Ruddlesden–Popper Sr₃Ti₂O₇ (space group I4/mmm, #139) by PBE => m_e* 0.62 m₀
CsCaI3 (space group Pnma), on the lattice of RbCaI3 by revPBE => m_e* 0.73 m₀
Ba₅P₄ (space group Pnma, #62), +1.6% uniaxial strain along [001] by PBEsol (remark: doubtful) => m_e* 1.50 m₀
Ti₂SnO₆ (space group C222, #21) by PBE (remark: doubtful) => m_e* 1.68 m₀
InAlP2 (space group P-4m2), -3% uniaxial strain along [001] by PBEsol => m_e* 0.26 m₀
ThZr₂O₆ (space group P-31m, #162) by PBEsol (remark: doubtful) => m_e* 2.09 m₀
W₄S₅Se₃ (space group P3m1, #156) by PBE => m_e* 0.54 m₀
HfWO₅ (space group I4mm, #107) by PBE (remark: doubtful) => m_e* 0.46 m₀
Ga₂SeS (space group P6₃mc, #186) by PBE+D3(BJ) => m_e* 0.16 m₀
ZnTe (space group F-43m) by r2SCAN => m_e* 0.11 m₀ [measured: electron mass 0.122 m_e (cubic)]
SnGe3Se4 (space group Pm), -2.4% uniaxial strain along [010] by rev-vdW-DF2 (remark: doubtful) => m_e* 0.39 m₀
AlN (space group P6₃/mmc, #194), +1.5% uniaxial strain along [11-20], other dimensions held by PBEsol (remark: doubtful) => m_e* 0.43 m₀